FeSi2Ti2 (C2/m, monoclinic)
functional: r2SCAN meta-GGA
shortest Fe–neighbor distance in the first coordination shell: 2.189 Å
maximum distance from Fe to its first-shell neighbors: 2.310 Å